Computed values

According to HSE, MoSn₂ in Fddd has a density of electronic states g(E) within roughly 0.4 eV on either side of the Fermi level of 0.349 states/eV per atom.
At the HSE level, α-ZrSi shows a density of electronic states g(E) within roughly 0.4 eV on either side of the Fermi level of 0.221 states/eV per atom.
At the r²SCAN level, Nb₃GeO₆ in P6₃22 (+1.6% (0001) biaxial strain) shows a density of electronic states g(E) within roughly 0.4 eV on either side of the Fermi level of 0.439 states/eV per atom, an elastic strain energy of 8.822 meV per atom and a direction-averaged in-plane stress σip (positive for tension) of 6.903 GPa.
At the r²SCAN+D3(BJ) level, Sn₄SeS₃Te₄ in Cm (sheared by +3.6% between the [010] and [100] axes) shows a density of electronic states g(E) within roughly 0.4 eV on either side of the Fermi level of 0.176 states/eV per atom, an elastic strain energy of 1.061 meV per atom and a shear stress τ of 0.337 GPa.